First-principles data

r²SCAN+rVV10 run on Te2S5 (C2) finished: calculated E_gap = 0.55 eV
r²SCAN+rVV10 run on ScSbN (P3m1) finished: calculated E_gap = 0.00 eV
HSE06 hybrid DFT run on Au2P2S6 (R-3m) finished: calculated E_gap = 1.97 eV
HSE06 hybrid DFT run on cristobalite-type PON (I212121) finished: calculated E_gap = 6.74 eV
r2SCAN meta-GGA run on calcium copper selenide Ca2CuSe3 (P21/c) finished: calculated E_gap = 0.10 eV
r²SCAN+rVV10 run on NiFeAl2S5 (C2) finished: calculated E_gap = 0.22 eV
HSE06 hybrid DFT run on magnesium palladium oxide Mg2PdO4 (Imma) finished: calculated E_gap = 2.46 eV
HSE06 hybrid DFT run on Ra2SiO4 (Pnma) finished: calculated E_gap = 5.73 eV
r²SCAN+U run on magnesium nickel manganese oxide Mg6Ni4Mn5O20 (C2) finished: calculated E_gap = 2.01 eV
r2SCAN meta-GGA run on Li2(OH)Cl (Pnma) finished: calculated E_gap = 5.82 eV
r2SCAN meta-GGA run on WBO4 (I41/amd) finished: calculated E_gap = 0.70 eV
r2SCAN meta-GGA run on zinc blende InSb (F-43m) finished: calculated E_gap = 0.00 eV; vs expt.: band gap = 0.17 eV (zincblende, 300 K)
HSE06+D3 run on C28H2O10N28S4 (C2/m) finished: calculated E_gap = 3.28 eV
r²SCAN+rVV10 run on Ba2Sb2Te5 (Pnnm) finished: calculated E_gap = 0.75 eV
HSE06 hybrid DFT run on potassium tin iodide K2SnI6 (I4/m) finished: calculated E_gap = 1.38 eV
r2SCAN meta-GGA run on barium yttrium indium silicide BaY3InSi2 (I4mm) finished: calculated E_gap = 0.00 eV